- reaction of RuO(NH2)F3 with NH3 to form RuO(NH2)2F2 and HF in the gas phase: ωB97X-D3(BJ) Ru–F bond distance (reacting bond, first reactant) 1.87 angstrom, Mayer bond order in reactant 1 of the Ru–F bond involved in the reaction 0.80, Hirshfeld partial charge on the Ru atom of the first reactant 0.93 e, length of the reacting H–N bond in the second reactant 1.01 angstrom, MBO of the reacting H–N bond in reactant 2 1.00
- amorphous In-Zn-O with In:Zn = 5:1, O atom (bonded to 4 In; 2.82 Å from the defect) at an O vacancy holding one H (charge +1; as H on metal; the missing O was bonded to 3 In; nearest metals In at 2.0 Å, In at 2.3 Å, In at 2.3 Å, Zn at 3.0 Å and In at 3.4 Å): r2SCAN (remark: such values missed their lab check; a learned potential made the glass) ¹⁷O quadrupolar coupling constant C_Q 1.89 MHz, η (EFG) 0.52
- substitutional nitrogen (N_O) near the interface in an amorphous HfO2-on-In3GaZn2O8 stack, both layers amorphous, z = 6.4 Å into amorphous In3GaZn2O8, with z = 0 at interface 1: r2SCAN (remark: one site in one model; the glass itself may hold the carrier; includes a wider rearrangement of the stack; its depth differs with its charge; the same calculation in HSE06 missed its lab check) thermodynamic charge-state transition energy (+5/+4) measured from the valence band top of amorphous In3GaZn2O8 0.27 eV, thermodynamic charge-state transition energy (+4/+2) measured from the valence band top of amorphous In3GaZn2O8 0.41 eV
- TS of the protolysis TiBr3I(g) + HI(g) → TiBr2I2(g) + HBr(g), on the singlet potential energy surface: ωB97X-D3(BJ) bond-forming H···Br distance 1.74 angstrom, Mayer bond order of the incipient H···Br bond 0.39
- α-quartz SiO2 (P3221), Al on Si's site next to interstitial K, in its lowest form at each charge: HSE06 (remark: the supercell may bias an open shell's anisotropy; depends on the cell's size; not checked against measurements) slope of defect formation energy vs. (001) biaxial tensile strain, charge state +1, Fermi level at VBM -186 meV/%, strain derivative of the defect formation energy for uniaxial stress along [100] (tensile strain positive), charge state +1, E_F at the VBM, minimum over defect orientations -122 meV/%, formation energy change per unit tensile strain under [100] uniaxial stress, highest value over orientations, q = +1, E_F at the valence band maximum -33 meV/%
- amorphous Ga-Zn oxide (Ga:Zn = 2:1), Ga atom (bonded to 4 O; 3.64 Å from the defect) at interstitial H (charge +1; as a hydroxyl; nearest metals Ga at 2.4 Å, Zn at 2.5 Å, Ga at 2.6 Å, Ga at 3.0 Å and Ga at 3.1 Å): LAK on r2SCAN geometries (remark: such values missed their lab check; a learned potential made the glass) NQCC C_Q for Ga-71 7.6 MHz
- O3 adsorbed on Ir(211) precovered with 1.6 (MeCp) per nm², 1.82 nm² cell: optB88-vdW//rev-vdW-DF2 (remark: the same calculation in rev-vdW-DF2 missed its lab check on clean surfaces; includes a transfer of charge that depends on the cell, and is probably overstated; an adsorbed state may be short-lived; only a state on top of the layer, and a chemisorbed one may have been missed; it may split as it lands) surface binding energy of the adsorbate, E_b (negative if bound) -1.01 eV
- gas-phase dissociation Co(CO)(NO)(NMe3) → Co(CO)(NMe3) + NO: ωB97M-V//ωB97X-D3(BJ) (remark: not checked against measurements; spin-contaminated) energy required to break the bond at T = 0 K 1.62 eV